DFT results

crystal, case, method, remark, Te 3d core-level shift relative to the perfect crystal [eV], "initial-state component of the tellurium 3d XPS chemical shift, referenced to the defect-free host [eV]", final-state term of the Te 3d CLS (referenced to the defect-free bulk) [eV]
cubic cadmium(II) telluride, "arsenic on the tellurium site, charge -1, atom: Te with 4 Cd at 2.82 to 2.89 Å, 4.6 Å from the defect", r²SCAN ΔSCF, "such values missed their lab check, which had only other elements", -0.31, -0.30, -0.01